Computed values

AlBiCd2O6 in R3; HSE06; calculated minimum direct band gap: 2.27 eV
CLu2Se in R-3m; HSE06; calculated minimum direct band gap: 0.95 eV; calculated Eg (with SOC): 0.07 eV